| Formula | Case | Method | Remark | ΔEr (each adsorbed species calculated separately) [eV] |
|---|---|---|---|---|
| the reaction N2H4* → NH2NH* + H* on Ru(0001) precovered with 2.5 acac per nm² | 1.59 nm² cell, acac: acetylacetonate | rev-vdW-DF2 | not checked against measurements | 0.35 |